Calculated properties

Compound	System	Functional	Remark	Result
H3PO4-mediated Si–N bond scission in the SiCN model cluster SiF3-N(CH3)SiH3 in water	3 further explicit waters, etchant at 1 mol/L, associative path	ωB97M-V/SMD//B3LYP-D4	this method missed its lab check; the change with temperature is unreliable; rough, as its top isn't a saddle; ωB97M-V's Si-N barriers are far below those from measured etch rates	ΔG‡ at 80 °C (maximum rise in G from the reactants or any prior minimum) 47.8 kJ mol⁻¹; log10(k_Eyring/s⁻¹) per bond at 80 °C with 1 mol/L etchant 5.8; ΔG‡ at 160 °C (maximum rise in G from the reactants or any prior minimum) 63.5 kJ mol⁻¹; log10(k_Eyring/s⁻¹) per bond at 160 °C with 1 mol/L etchant 5.3
aqueous cleavage of the Si-Si bond of SiF3-SiH2CH3 (a cluster model of carbon-doped silicon) by F⁻	3 further explicit waters, etchant at 1 mol/L, associative path	ωB97M-V/SMD//B3LYP-D4	this method missed its lab check; the change with temperature is unreliable	ΔG‡ at 80 °C (maximum rise in G from the reactants or any prior minimum) 101.0 kJ mol⁻¹; log10(k_Eyring/s⁻¹) per bond at 80 °C with 1 mol/L etchant -2.1
H2SO5-induced oxidation in water of the Si–Ge linkage in a SiH(GeH3)(OH)–GeH3 cluster representing SiGe	3 further explicit waters, etchant at 1 mol/L, its parts already together, multistep oxidation	ωB97M-V/SMD//B3LYP-D4	this method missed its lab check; the change with temperature is unreliable; probably too high, as this functional overestimates saddles with a long O-O bond; ωB97M-V's barriers for Ge and SiGe are far above those from measured etch rates	ΔG‡ at 80 °C (maximum rise in G from the reactants or any prior minimum) 103.0 kJ mol⁻¹; log10 of the pseudo-first-order Eyring rate constant per bond in s⁻¹ at 80 °C and 1 mol/L preassociated etchant -2.4; ΔG‡ at 130 °C (maximum rise in G from the reactants or any prior minimum) 111.8 kJ mol⁻¹; log10 of the pseudo-first-order Eyring rate constant per bond in s⁻¹ at 130 °C and 1 mol/L preassociated etchant -1.6
aqueous cleavage of the Ge-O bond of Ge(GeH3)(OH)2-OGeH3 (a cluster model of germanium's native oxide) by HF with H3O⁺	3 further explicit waters, etchant at 1 mol/L, its parts already together, associative path	ωB97M-V/SMD//B3LYP-D4	this method missed its lab check; the change with temperature is unreliable	ΔG‡ at 80 °C (maximum rise in G from the reactants or any prior minimum) 32.3 kJ mol⁻¹; log10 of the pseudo-first-order Eyring rate constant per bond in s⁻¹ at 80 °C and 1 mol/L preassociated etchant 8.1
H3O⁺-mediated hydrolytic rupture of the Ti–N bond of the oxidized titanium nitride surface model TiF3-NHTi(OH)3 in aqueous acid	3 further explicit waters, etchant at 1 mol/L, hydrolysis	ωB97M-V/SMD//B3LYP-D4	this method missed its lab check; the change with temperature is unreliable; the metal has fewer neighbors than in many solids, so may react far more easily than its film; the metal may hold too few waters; ωB97M-V's barriers on metals are below measured ones; forms with a further bridge, which can be much lower, were left out	ΔG‡ at 80 °C (maximum rise in G from the reactants or any prior minimum) 40.5 kJ mol⁻¹; log10(k_Eyring/s⁻¹) per bond at 80 °C with 1 mol/L etchant 6.9; ΔG‡ at 160 °C (maximum rise in G from the reactants or any prior minimum) 41.1 kJ mol⁻¹; log10(k_Eyring/s⁻¹) per bond at 160 °C with 1 mol/L etchant 8.0
breaking of the silicon-silicon bond in Si(SiH3)3-SiH3 (a molecular model of silicon) by the NH2O⁻ ion in water	3 further explicit waters, etchant at 1 mol/L, associative path	ωB97M-V/SMD//B3LYP-D4	this method missed its lab check; the change with temperature is unreliable	ΔG‡ at 80 °C (maximum rise in G from the reactants or any prior minimum) 97.8 kJ mol⁻¹; log10(k_Eyring/s⁻¹) per bond at 80 °C with 1 mol/L etchant -1.6
F⁻-induced Ti–O bond scission in the TiO2 model cluster Ti(OH)3-OTi(OH)3 in water	6 further explicit waters, etchant at 1 mol/L, a path on which the metal first binds the new group	ωB97M-V/SMD//B3LYP-D4	this method missed its lab check; the change with temperature is unreliable; the metal has fewer neighbors than in many solids, so may react far more easily than its film; the metal may hold too few waters; ωB97M-V's barriers on metals are below measured ones; forms with a further bridge, which can be much lower, were left out	ΔG‡ at 80 °C (maximum rise in G from the reactants or any prior minimum) 36.0 kJ mol⁻¹; log10(k_Eyring/s⁻¹) per bond at 80 °C with 1 mol/L etchant 7.5
Si–O bond cleavage in Si(OH)3-OH by F⁻ in aqueous solution	no further explicit waters, etchant at 1 mol/L, associative path	ωB97M-V/SMD//B3LYP-D4	this method missed its lab check; the change with temperature is unreliable; with so few waters the barrier may be far off	ΔG‡ at 80 °C (maximum rise in G from the reactants or any prior minimum) 61.7 kJ mol⁻¹; log10(k_Eyring/s⁻¹) per bond at 80 °C with 1 mol/L etchant 3.7
the aqueous cleavage of the Si-N bond of Si(NH2)3-NH2 (a cluster model of silicon nitride) by water (helped by HF)	3 further explicit waters, etchant at 1 mol/L, associative path	ωB97M-V/SMD//B3LYP-D4	this method missed its lab check; the change with temperature is unreliable; another of the molecules may react from a side branch more easily; ωB97M-V's Si-N barriers are far below those from measured etch rates	ΔG‡ at 80 °C (maximum rise in G from the reactants or any prior minimum) 40.1 kJ mol⁻¹; log10(k_Eyring/s⁻¹) per bond at 80 °C with 1 mol/L etchant 6.9
Si–N bond cleavage by H3PO4 at SiF2-NH in the SiF2NH(SiH2NH)3 ring (silicon nitride cluster model) in aqueous solution	3 further explicit waters, etchant at 1 mol/L, associative path	ωB97M-V/SMD//B3LYP-D4	this method missed its lab check; the change with temperature is unreliable; ωB97M-V's Si-N barriers are far below those from measured etch rates	ΔG‡ at 80 °C (maximum rise in G from the reactants or any prior minimum) 61.1 kJ mol⁻¹; log10(k_Eyring/s⁻¹) per bond at 80 °C with 1 mol/L etchant 3.8; ΔG‡ at 160 °C (maximum rise in G from the reactants or any prior minimum) 78.3 kJ mol⁻¹; log10(k_Eyring/s⁻¹) per bond at 160 °C with 1 mol/L etchant 3.5
combined attack of HF and H3O⁺ on a SiH(GeH3)(OH)-GeH3 cluster representing SiGe with Si–Ge bond rupture in aqueous medium	3 further explicit waters, etchant at 1 mol/L, its parts already together, associative path	ωB97M-V/SMD//B3LYP-D4	this method missed its lab check; the change with temperature is unreliable; ωB97M-V's barriers for Ge and SiGe are far above those from measured etch rates	ΔG‡ at 80 °C (maximum rise in G from the reactants or any prior minimum) 101.0 kJ mol⁻¹; log10 of the pseudo-first-order Eyring rate constant per bond in s⁻¹ at 80 °C and 1 mol/L preassociated etchant -2.1
aqueous cleavage of the Si-Si bond of Si(OH)-Si at a corner of a ten-atom cage cut from silicon and capped with H, as on a (111) face (a cluster model of silicon) by acid hydrolysis with H3O⁺	3 further explicit waters, etchant at 1 mol/L, direct path with no adduct	ωB97M-V/SMD//B3LYP-D4	this method missed its lab check; the change with temperature is unreliable; probably too high, as the hydronium must stay beside the bond	ΔG‡ at 80 °C (maximum rise in G from the reactants or any prior minimum) 166.8 kJ mol⁻¹; log10(k_Eyring/s⁻¹) per bond at 80 °C with 1 mol/L etchant -11.8; ΔG‡ at 160 °C (maximum rise in G from the reactants or any prior minimum) 185.1 kJ mol⁻¹; log10(k_Eyring/s⁻¹) per bond at 160 °C with 1 mol/L etchant -9.4
aqueous cleavage of the Si-C bond of Si(OH)2-CH2 in the ring Si(OH)2CH2(SiH2CH2) (a cluster model of SiC or SiCO) by water	3 further explicit waters, in pure water, direct path with no adduct	ωB97M-V/SMD//B3LYP-D4	this method missed its lab check; the change with temperature is unreliable	ΔG‡ at 80 °C (maximum rise in G from the reactants or any prior minimum) 133.6 kJ mol⁻¹; log10 of the Eyring rate constant per bond (s⁻¹) in pure water at 80 °C -6.9; ΔG‡ at 160 °C (maximum rise in G from the reactants or any prior minimum) 148.9 kJ mol⁻¹; log10 of the Eyring rate constant per bond (s⁻¹) in pure water at 160 °C -5.0